DFT results

rhombohedral Ga2LaO6Y in R32, 5 GPa; DFT (PBEsol); electron effective mass m*: 0.50 m₀
orthorhombic O8PbSi2Sn in Pmmm; MACE-MPA-0 (machine-learned potential); G_H: 110.2 GPa; Hill-averaged Young's modulus: 281.6 GPa
wolframite-type scandium tantalate; DFT (PBEsol); density ρ: 6.950 g/cm³; mean NN distance: 1.951 Å; lattice parameter along the a axis: 4.797 Å; lattice constant b: 5.671 Å; lattice parameter c: 5.093 Å; interaxial angle β in the conventional cell: 91.41 deg
InGaAl2P4 in Pm, Pm order with 46% unlike pairs; HSE06@PBE; calculated band gap: 2.16 eV